Calculated properties

Crystal & Case & Functional & Remark & SAM thickness (uncoated surface's top atom to molecules' top atom, H atoms excluded) [Å] \\
\hline
bare Mo(110) surface & ordered monolayer of the thiol C6HF5S (R-SH → RS* + ½ H2, R = pentafluorophenyl), 4.09 molecules per nm², 2 per cell & rev-vdW-DF2 & this kind of calculation missed its lab check & 7.7 \\
bare La2O3(0001) in its hexagonal polymorph & ordered monolayer of the thiol C6H6S (R-SH → RS* + H*, R = phenyl, H* on a surface anion), 2.99 molecules per nm², 2 per cell & rev-vdW-DF2 & this kind of calculation missed its lab check; includes a rearrangement of the surface & 4.4 \\
bare Co(0001) surface & ordered monolayer of the phosphonic acid C12H24F3O3P (R-PO(OH)2 → RPO3H* + ½ H2, R = 12,12,12-trifluorododecyl), 3.81 molecules per nm², 1 per cell & rev-vdW-DF2 & this kind of calculation missed its lab check & 13.8 \\
bare Ag(111) & ordered monolayer of the carboxylic acid C7H6O2 (R-COOH → RCOO* + ½ H2, R = phenyl), 3.47 molecules per nm², 1 per cell & rev-vdW-DF2 & this kind of calculation missed its lab check & 6.6 \\
clean NiAl(110) surface & ordered monolayer of the alcohol C8H18O (R-OH → RO* + ½ H2, R = octyl), 3.46 molecules per nm², 2 per cell & rev-vdW-DF2 & this kind of calculation missed its lab check & 8.1 \\
clean RuAl(110) surface & ordered monolayer of the thiol C2H6S (R-SH → RS* + ½ H2, R = ethyl), 3.19 molecules per nm², 2 per cell & rev-vdW-DF2 & this kind of calculation missed its lab check; r2SCAN+rVV10's magnetism here may be an artefact & 4.1 \\
theta-TaN(0001) terminated by Ta & ordered monolayer of the thiol C8H18S (R-SH → RS* + ½ H2, R = octyl), 5.38 molecules per nm², 2 per cell & rev-vdW-DF2 & this kind of calculation missed its lab check & 10.7 \\
bare Ir(111) surface & ordered monolayer of the phosphonic acid C18H39O3P (R-PO(OH)2 → RPO3* + H2, R = octadecyl), 5.24 molecules per nm², 1 per cell & rev-vdW-DF2 & this kind of calculation missed its lab check & 24.8 \\
bare Nb(110) surface & ordered monolayer of the phosphonic acid C18H39O3P (R-PO(OH)2 → RPO3H* + ½ H2, R = octadecyl), 3.72 molecules per nm², 2 per cell & rev-vdW-DF2 & this kind of calculation missed its lab check & 18.5 \\
clean RuO2(110) surface & ordered monolayer of the carboxylic acid C9H18O2 (R-COOH → RCOO* + H*, R = octyl, H* on a surface anion), 3.4 molecules per nm², 2 per cell & rev-vdW-DF2 & this kind of calculation missed its lab check; r2SCAN+rVV10's magnetism here may be an artefact; without spin, though the layer may be magnetic & 7.8 \\
clean AlN(10-10) surface & ordered monolayer of the carboxylic acid C12H24O3 (R-COOH → RCOO* + H*, R = 11-hydroxyundecyl, H* on a surface anion), 2.59 molecules per nm², 2 per cell & rev-vdW-DF2 & this kind of calculation missed its lab check & 8.9 \\
pristine (010) surface of β-Ga2O3 & ordered monolayer of the alcohol C4H10O (R-OH → RO* + H*, R = butyl, H* on a surface anion), 4.37 molecules per nm², 3 per cell & rev-vdW-DF2 & this kind of calculation missed its lab check; includes a rearrangement of the surface & 4.9 \\